Computed values

When TiAlPbLaO₆ in P4₂/mmc (-3% biaxial strain in the (001) plane) is calculated with PET-MAD-S 1.6 (machine-learned potential), the total energy per atom referenced to zero strain is 25.12 meV per atom and the mean in-plane normal stress in the tension-positive convention is -12.40 GPa. We ran PET-OMat-S (machine-learned potential) on Ni₂Fe₃ in P4/mmm (+1.5% biaxial strain in the (100) plane) and found that its total energy per atom referenced to zero strain is 6.089 meV per atom and its mean in-plane normal stress in the tension-positive convention is 5.642 GPa. We ran PBEsol on WTiO4 in Cmmm (-1% biaxial strain in the (010) plane) (remark: doubtful: it includes the strain energy of another functional's geometry) and found that its total energy per atom referenced to zero strain is -2.454 meV per atom. We ran PBEsol on AlGaAsSb in R3m (+3% biaxial strain in the (0001) plane, other dimensions held) and found that its total energy per atom referenced to zero strain is 19.95 meV per atom and its mean in-plane normal stress in the tension-positive convention is 3.942 GPa. When In₄AuAg₃N₄I₄ in C2 (+1.2% uniaxial strain along [010]) is calculated with PET-OMat-S (machine-learned potential), the total energy per atom referenced to zero strain is 0.434 meV per atom and the uniaxial tensile stress (negative in compression) is 0.460 GPa. We ran PET-OMAD-S (machine-learned potential) on Sn₆Re₆Lu in P6/mmm (-2.4% biaxial strain in the (0001) plane) and found that its total energy per atom referenced to zero strain is 27.61 meV per atom and its mean in-plane normal stress in the tension-positive convention is -10.41 GPa. We ran PET-OMat-S (machine-learned potential) on SnSi₅C₄Ge₂ in P3m1 (-1% uniaxial strain along [1-100]) and found that its total energy per atom referenced to zero strain is 0.738 meV per atom and its uniaxial tensile stress (negative in compression) is -1.424 GPa. When W2MoO9 in Cmmm (+0.75% shear strain between [100] and [010]) is calculated with MACE-MPA-0 (machine-learned potential), the total energy per atom referenced to zero strain is 0.598 meV per atom and the σ_shear is 1.776 GPa. We ran PET-OMAD-S+D3(BJ) (machine-learned potential) on InBiO₃ in Pnma (+1% biaxial strain in the (001) plane) and found that its total energy per atom referenced to zero strain is 1.919 meV per atom and its mean in-plane normal stress in the tension-positive convention is 2.085 GPa. We ran PET-OMat-S (machine-learned potential) on VTaN₂ in Amm2 (+1.6% biaxial strain in the (001) plane) and found that its total energy per atom referenced to zero strain is 11.33 meV per atom and its mean in-plane normal stress in the tension-positive convention is 11.23 GPa. When ZnHgSSe in R3m (+3% biaxial strain in the (0001) plane, other dimensions held) is calculated with PET-OMat-S (machine-learned potential), the total energy per atom referenced to zero strain is 15.86 meV per atom and the mean in-plane normal stress in the tension-positive convention is 3.116 GPa. We ran GFN1-xTB (tight binding) on Ge₄Si in C2/m (+1.6% biaxial strain in the (100) plane, other dimensions held) and found that its total energy per atom referenced to zero strain is 6.137 meV per atom and its mean in-plane normal stress in the tension-positive convention is 2.463 GPa. We ran PBEsol on TaNb2P3 in Imm2 (+2.25% shear strain between [010] and [100]) and found that its total energy per atom referenced to zero strain is 4.971 meV per atom and its σ_shear is 4.559 GPa. When marcasite FeS2 in Pnnm (+1.6% uniaxial strain along [001], other dimensions held) is calculated with PBE, the total energy per atom referenced to zero strain is 2.997 meV per atom and the uniaxial tensile stress (negative in compression) is 4.616 GPa. When a sheet of BiSb3Se4Te2 (-1.6% biaxial strain in its plane) is calculated with PBE, the total energy per atom referenced to zero strain is 3.843 meV per atom and the average in-plane stress (tensile positive) is -1.295 N/m. We ran GFN1-xTB (tight binding) on SnGe₂Si in Cm (+3% uniaxial strain along [100]) and found that its total energy per atom referenced to zero strain is 6.424 meV per atom and its uniaxial tensile stress (negative in compression) is 2.662 GPa.